Calculated properties

1. L10 NiPd: DFT (PBEsol) net moment 0.54 μB/atom
2. NiClI [R3m, rhombohedral], nanosheet, 2-layer-thick film: rev-vdW-DF2 net moment 0.65 μB/atom
3. RuCoAl2(1 1 0) surface [P4/mmm, tetragonal], film thickness 6.2 Å: DFT (r2SCAN) net moment 0.19 μB/atom
4. β-cobalt metal(1 1 0) surface, film thickness 8.6 Å: WC net moment 1.68 μB/atom
5. MnCoBiSb3 [Pm, monoclinic]: DFT (PBE) net moment 0.36 μB/atom
6. Ti3CrN4 [P4/mmm, tetragonal]: vdW-DF2 net moment 0.31 μB/atom
7. ThMn2Ge2(1 0 0) surface [I4/mmm, tetragonal], film thickness 4.0 Å: DFT (PBEsol) net moment 0.86 μB/atom
8. Fe2CoNi [P4/mmm, tetragonal]: DFT-LDA net moment 1.97 μB/atom
9. EuSrAsI(11-20) surface [R3m, rhombohedral], film thickness 4.5 Å: DFT (PBEsol) net moment 1.75 μB/atom
10. FePtNi2(1 1 0) surface [Pmmm, orthorhombic], film thickness 4.2 Å: DFT (PBEsol) net moment 1.21 μB/atom
11. tetragonal rutile vanadium(IV) oxide(1 0 0) surface, film thickness 9.1 Å: PW91 net moment 0.33 μB/atom
12. B2 iron rhodium(1 1 0) surface, film thickness 10.6 Å: DFT (PBE) net moment 2.13 μB/atom